Computed values

At the DFT-PBE level, Ba2H6CoO6 in P21/c (+1.2% biaxial strain in the (010) plane) shows a net moment of 0.20 μB per atom.
According to GFN1-xTB (tight binding), ordered W0.75Mo0.25S2 in P-6m2, hexagonal (biaxially strained by +2.25% in the (0001) plane, cell otherwise fixed) has a mean electron mass of 0.80 electron masses.
At the DFT-PBE level, SrCaO2 in R-3m (-1.2% uniaxial strain along [0001]) shows a mean electron mass of 0.55 electron masses.
At the DFT (LDA) level, ordered Ca3Si0.5Ge0.5N in Fm-3m, cubic shows an energy of formation of -0.90 eV per atom.
At the RPBE level, Ag5NiSn2 in Pmm2 (+2.4% uniaxial strain along [001]) shows a density of states within about 0.2 eV of the Fermi level of 0.393 states/eV per atom and a uniaxial stress, positive in tension of 1.171 GPa.
At the DFT-r2SCAN level, ScAl2N3 in P3m1, trigonal shows a volume of 11.7 Å³ per atom.
According to PBE0@PBE, a sheet of ordered GaTe0.25Se0.25S0.5 (ε_biax = +1% in plane) has a calculated band gap of 2.86 eV.
According to DFT-PBE, MoSi in P2_13, cubic has a lattice constant a of 4.878 Å, a density of 7.096 g/cm³, a mean distance to the nearest neighbour of 2.443 Å, a shortest distance from Si to its first shell of neighbours of 2.443 Å and a longest distance from Si to its first shell of neighbours of 3.011 Å.
According to DFT-PBEsol, CdTe (uniaxial strain ∥ [001]: +3.6%) has a lowest optical phonon at the zone centre (negative if imaginary) of 138.9 cm⁻¹.
At the rev-vdW-DF2 level, cubic RuO4 ((111) in-plane biaxial strain of -1.2%) shows a volume of 15.0 Å³ per atom.
At the DFT-PBEsol level, Au3CdPb in P3m1 shows a lowest optical phonon at the zone centre (negative if imaginary) of 46.86 cm⁻¹.
According to MACE-MPA-0 (machine-learned potential), Lu2Si3N4O3 in P-42_1m, tetragonal has an elastic constant C44 of 57.96 GPa, a Poisson's ratio (Hill average) of 0.267, a longitudinal speed of sound in a polycrystal of 6.450 km/s, a transverse speed of sound in a polycrystal of 3.637 km/s and an elastic Debye temperature of 532.3 K.
At the DFT-PBE level, ScYO3 in Pm-3m, cubic (remark: doubtful: it includes the strain energy of another functional's geometry) shows an energy of formation of -3.07 eV per atom.
At the MACE-MPA-0 (machine-learned potential) level, In2Cu3Ni3 in R-3m, rhombohedral (remark: without LO-TO splitting) shows a top optical phonon of 205 cm⁻¹.
According to DFT-PBEsol, Ti2SrPbO6 in Fm-3m, cubic has a volume of 12.0 Å³ per atom.
At the rev-vdW-DF2 level, PbZnS2 in P4mm, tetragonal (at 2 GPa) shows a change in volume of -4.553 %.